DFT results

With HSE06, we obtain for a neutral v_Cl center (next to 1 Cu and 1 Pd) in Cs2PdCuCl6 (I4/mmm) (30-atom simulation cell) a DOS near EF (about ±0.4 eV) of 0.185 states/eV per atom.
With r2SCAN, we obtain for a S_Te center (site 2 of 2) in La4GeTe3 (Cmmm) (substituted fraction x = 1/12) a DOS near EF (about ±0.4 eV) of 0.441 states/eV per atom.
With N12, we obtain for an Y_Pt center (site 2 of 3) in Pt3Al (P4/mbm) (substituted fraction x = 1/24) a DOS near EF (about ±0.4 eV) of 0.455 states/eV per atom.
Calculations on Ta6V2Pd (Immm) with r2SCAN yield a DOS near EF (about ±0.4 eV) of 0.948 states/eV per atom and an E_mix (ref. Ta8Pd and V8Pd, both I4/mmm) of 22.50 meV atom⁻¹.
Calculations on a neutral Ni vacancy (12-fold site) in Ni2CuAl5 (R3m) (32-atom cell) with BEEF-vdW yield a DOS near EF (about ±0.4 eV) of 0.412 states/eV per atom.
Calculations on a neutral Va_Pd center in V6RuPd (Pm-3) (32-atom simulation cell) with MS-PBEl yield a DOS near EF (about ±0.4 eV) of 1.006 states/eV per atom.
Calculations on a Ta_Nb center (site 2 of 3) in Nb5Ir4Zn (P4/mmm) (substituted fraction x = 1/20) with BEEF-vdW yield a DOS near EF (about ±0.4 eV) of 0.812 states/eV per atom.
Calculations on Cu substituting for Pd (12-fold site) in Pd5InGe (P4/mmm) (1 in 20) with PBEsol yield a DOS near EF (about ±0.4 eV) of 0.312 states/eV per atom.
With N12, we obtain for Mg5AgIn4 (P4/mmm) (remark: doubtful) a DOS near EF (about ±0.4 eV) of 0.350 states/eV per atom.
Calculations on a neutral v_Ni center in Ni2B (Fm-3m) (24-atom simulation cell) with LDA yield a DOS near EF (about ±0.4 eV) of 0.343 states/eV per atom.
Calculations on a B_Pt center in sudovikovite (PtSe2) (substituted fraction x = 1/9) with GFN1-xTB (tight binding) yield a DOS near EF (about ±0.4 eV) of 0.348 states/eV per atom.
Calculations on Sr2CaPd4In3 (P-4m2) with PBEsol (remark: doubtful: it relaxed to a cell whose proportions differ from the given one's by over 8%) yield a DOS near EF (about ±0.4 eV) of 0.555 states/eV per atom.
Calculations on a neutral v_Zn center (site 3 of 4) in CaMg3Zn8 (Cm) (36-atom simulation cell) with LDA yield a DOS near EF (about ±0.4 eV) of 0.312 states/eV per atom.
Calculations on a Pt_Pd center (site 1 of 3) in Pd4NiCuSn2 (Pmmm) (12.5% Pt substitution) with HSE06 yield a DOS near EF (about ±0.4 eV) of 0.283 states/eV per atom.
Calculations on La substituting for Sc in Sc3O (R-3c) (1 in 24) with TM yield a DOS near EF (about ±0.4 eV) of 1.087 states/eV per atom.
With HSE06, we obtain for La2PtNiZn4 (Amm2) a DOS near EF (about ±0.4 eV) of 0.362 states/eV per atom.